Simulation summary

LaCuGa (P63/mmc); DFT-r2SCAN; closest Cu–Ga contact distance: 2.53 Å; closest La–Cu contact distance: 3.24 Å
SrAlTcO5 (C2/c); DFT-r2SCAN; closest Al–O contact distance: 1.76 Å; closest Tc–O contact distance: 1.87 Å; closest Sr–O contact distance: 2.53 Å
CoP<sub>2</sub>O<sub>7</sub> (P-1); r2SCAN+U; closest P–O contact distance: 1.51 Å; closest Co–O contact distance: 1.83 Å
Co<sub>2</sub>AlB<sub>2</sub> (Cmmm); DFT-r2SCAN; B–B nearest-neighbor distance: 1.77 Å; closest Co–B contact distance: 2.10 Å; closest Al–B contact distance: 2.32 Å
Fe<sub>2</sub>NiCu (Pmmm); DFT-r2SCAN; Fe–Fe nearest-neighbor distance: 2.44 Å; closest Ni–Cu contact distance: 2.49 Å
Pd<sub>6</sub>GeSi<sub>2</sub> (P-62m); DFT-r2SCAN; closest Pd–Si contact distance: 2.39 Å; closest Pd–Ge contact distance: 2.51 Å
Fe<sub>2</sub>NiB (I-4); DFT-r2SCAN; closest Ni–B contact distance: 2.11 Å; closest Fe–B contact distance: 2.15 Å
C<sub>7</sub>H<sub>10</sub>ClN (Pca2<sub>1</sub>); r2SCAN+rVV10; closest H–N contact distance: 1.04 Å; closest C–H contact distance: 1.08 Å; C–C nearest-neighbor distance: 1.39 Å; closest H–Cl contact distance: 2.09 Å
CdZnAsCl (R3m); r2SCAN+rVV10; closest Zn–As contact distance: 2.39 Å; closest Cd–As contact distance: 2.52 Å; closest Cd–Cl contact distance: 2.70 Å
Tl<sub>2</sub>SrZnF<sub>6</sub> (C2/m); DFT-r2SCAN; closest Zn–F contact distance: 2.03 Å; closest Sr–F contact distance: 2.38 Å; closest Tl–F contact distance: 2.77 Å
Pd<sub>12</sub>CuZn<sub>3</sub> (P4/mmm); DFT-r2SCAN; closest Pd–Cu contact distance: 2.72 Å; Pd–Pd nearest-neighbor distance: 2.72 Å; closest Pd–Zn contact distance: 2.73 Å
Sc<sub>3</sub>Co<sub>2</sub>Si<sub>3</sub> (Cmcm); DFT-r2SCAN; closest Co–Si contact distance: 2.26 Å; closest Sc–Si contact distance: 2.71 Å
C<sub>3</sub>H<sub>5</sub>Cl<sub>3</sub>MnN<sub>2</sub> (C2/c); r2SCAN+rVV10; closest N–H contact distance: 1.04 Å; closest C–H contact distance: 1.08 Å; closest H–Cl contact distance: 2.10 Å; closest Mn–Cl contact distance: 2.43 Å
Ti<sub>2</sub>Rh<sub>3</sub>Ge (Cmmm); DFT-r2SCAN; closest Ti–Rh contact distance: 2.65 Å; closest Rh–Ge contact distance: 2.68 Å
Zn3Al13 (Amm2); DFT-r2SCAN; Al–Al nearest-neighbor distance: 2.79 Å; closest Zn–Al contact distance: 2.80 Å
IrNb<sub>15</sub>S<sub>32</sub> (P1); r2SCAN+rVV10; closest Nb–S contact distance: 2.33 Å; closest Ir–S contact distance: 2.39 Å